Crystal & Space group & System & Theory & Density of states within about 0.2 eV of the Fermi level [states/eV per atom] \\
\hline
NaLiGaH2 & I4mm & (110) surface, 4.3 Å film & DFT (PBE) & 0.157 \\
In2AlP2Sb & I4mm, no. 107 & (1 0 0)-oriented surface, 7.4 Å film & DFT (PBE) & 0.337 \\
YB4 & P4/mbm, no. 127 & (1 0 0)-oriented surface, 3.5 Å film & DFT (PBE) & 0.325 \\
ordered Zr0.5Ti0.5C & R-3m, no. 166 & (11-20)-oriented surface, 8.0 Å film & DFT (PBE) & 0.397 \\
CoAl2 & P2/m & - & RPBE & 0.545 \\
TaMo4 & - & (0001) slab, about 14 Å thick ({111} on the underlying cubic axes), with Nb for the outermost Mo & r2SCAN meta-GGA & 0.595 \\
Pt2Pd3 & C2/m, no. 12 & - & DFT (PBE) & 2.006 \\
ScCoSi & Pnma, no. 62 & (0 1 0)-oriented surface, 5.9 Å film & r2SCAN meta-GGA & 0.580 \\